Computed values

r2SCAN+D4 run on monoclinic Cl4LiTl (space group #12) finished: V/N = 24 Å³/atom
PET-OMat-S (machine-learned potential) run on tetragonal CoIr12Ru2 (space group #87) finished: elastic constant C44 = 246.1 GPa, max. Γ phonon freq. (computed cell) = 210.2 cm^-1, enthalpy of mixing ΔH_mix from the I4/m end members Ir4Co and Ir4Ru = 5.770 meV per atom, Poisson's ratio (Voigt–Reuss–Hill average) = 0.232, polycrystalline longitudinal sound velocity = 5.438 km s⁻¹, S-wave velocity of the polycrystalline material = 3.214 km s⁻¹
HSE12 run on orthorhombic PtSSn(100) surface (space group #29), 12.2-Å-thick slab finished: theoretical lowest direct band-gap energy E_dir = 0.850 eV
EV93 run on MgScZr (space group I4mm), (110) surface, 11.3 Å film finished: theoretical band gap = 0.0 eV